{"compound": "PtNiCu2", "space_group": "P4/mmm", "method": "r2SCAN", "volume [Å³ per atom]": 12.2}